DFT results

TiCd2Sn (space group P4/mmm) by r2SCAN -> theoretical density 8.114 g cm⁻³, mean nearest-neighbour distance 2.976 Å, unit-cell edge length a 4.209 Å, c 4.522 Å, average Cd-site bond length (12 nearest neighbors) 3.051 Å